When the gas-phase reaction AlH3 + HF → AlH2F + H2 is calculated with r2SCAN-D4//PBE0-D3(BJ), the reaction enthalpy at 298 K is -182.0 kJ/mol.
When the gas-phase reaction Al(CH3CH(CH2)CH3)2F → AlH(CH3CH(CH2)CH3)F + CH3C(CH2)CH3 is calculated with RPBE//PBE0-D3(BJ) (remark: the same calculation in ωB97M-V missed its lab check), the reaction enthalpy at 298 K is 69.4 kJ/mol.
When the gas-phase ligand exchange Mo(CH2CHCH2)Cp(CO)2 + AlCl3 → Mo(CH2CHCH2)Cl(CO)2 + AlCpCl2 is calculated with PW6B95-D3(BJ)//ωB97X-D3(BJ) (remark: not checked against measurements), the reaction enthalpy at 298 K is 158.1 kJ/mol.
When the gas-phase reaction Nb(OEt)5 + SiH4 → NbH(OEt)4 + SiH3(OEt) is calculated with PBE0-D3(BJ) (remark: not checked against measurements), the reaction enthalpy at 298 K is 39.8 kJ/mol and the reaction entropy at 298 K and 1 bar is 40 J/(mol K).
When the gas-phase reaction CH2NH → HCN + H2 is calculated with PBE0-D3(BJ) (remark: not checked against measurements), the reaction enthalpy at 298 K is 72.6 kJ/mol and the reaction entropy at 298 K and 1 bar is 105 J/(mol K).
We ran CCSD(T)//PBE0-D3(BJ) on the gas-phase reaction Pt(MeCp)Me3 + NH3 → Pt(MeCp)Me2(NH2) + CH4 (remark: not checked against measurements) and found that its reaction enthalpy at 298 K is 21.8 kJ/mol.
We ran PBE0-D3(BJ) on the gas-phase reaction InBr3 + NH3 → InBr2(NH2) + HBr (remark: not checked against measurements) and found that its reaction enthalpy at 298 K is 112.5 kJ/mol and its reaction entropy at 298 K and 1 bar is 15 J/(mol K).
We ran PBE0-D3(BJ) on the gas-phase reaction Zr(NMe2)3(NEt2) → Zr(NHEt)(NMe2)3 + C2H4 (remark: not checked against measurements) and found that its reaction enthalpy at 298 K is 95.9 kJ/mol and its reaction entropy at 298 K and 1 bar is 177 J/(mol K).
When the gas-phase reaction ZrI4 + NH3 → ZrI3(NH2) + HI is calculated with ωB97M-V//PBE0-D3(BJ) (remark: not checked against measurements), the reaction enthalpy at 298 K is 58.2 kJ/mol, the Gibbs energy of reaction at 298 K and 1 bar is 45 kJ/mol, the Gibbs energy of reaction at 500 K and 1 bar is 34 kJ/mol and the Gibbs energy of reaction at 700 K and 1 bar is 23 kJ/mol.
When the gas-phase reaction InH2(NiPr2) → InH + HNiPr2 is calculated with r2SCAN-D4//PBE0-D3(BJ) (remark: not checked against measurements), the reaction enthalpy at 298 K is 26.2 kJ/mol.
We ran ωB97M-V//ωB97X-D3(BJ) on the gas-phase reaction Co(CH2CHCH2)(CO)3 + N2H4 → Co(NH2NH)(CO)3 + CH3CHCH2 (remark: this method missed its lab check on transition metals' reaction enthalpies) and found that its reaction enthalpy at 298 K is 31.8 kJ/mol, its Gibbs energy of reaction at 100 °C and 1 bar is 22.7 kJ/mol, its Gibbs energy of reaction at 200 °C and 1 bar is 20.2 kJ/mol, its Gibbs energy of reaction at 300 °C and 1 bar is 17.7 kJ/mol and its Gibbs energy of reaction at 400 °C and 1 bar is 15.3 kJ/mol.
When MoO2Br2 + CH3 → MoO2Br + CH3Br (abstraction, gas phase) is calculated with PBE0-D3(BJ)//ωB97X-D3(BJ) (remark: the same calculation in ωB97M-V missed its lab check on transition metals' reaction enthalpies), the reaction enthalpy at 298 K is 58.6 kJ/mol.
When the gas-phase reaction SiMe3(NC4H8) + H2O → SiMe2(NC4H8)(OH) + CH4 (NC4H8: pyrrolidino) is calculated with ωB97M(2)//PBE0-D3(BJ), the reaction enthalpy at 298 K is -111.1 kJ/mol.
When the gas-phase reaction Si(NHtBu)(NMe2)3 → Si(NH2)(NMe2)3 + Me2C=CH2 is calculated with ωB97M(2)//PBE0-D3(BJ) (remark: not checked against measurements), the reaction enthalpy at 298 K is 64.7 kJ/mol.
When the gas-phase reaction Sn(tBu)4 → SnH(tBu)3 + Me2C=CH2 is calculated with ωB97M(2)//PBE0-D3(BJ) (remark: not checked against measurements), the reaction enthalpy at 298 K is 79.8 kJ/mol.
When the gas-phase reaction CH3C(CH3)NH → CH3C(CH3)N + H is calculated with PBE0-D3(BJ) (remark: not checked against measurements), the reaction enthalpy at 298 K is 365.0 kJ/mol and the reaction entropy at 298 K and 1 bar is 113 J/(mol K).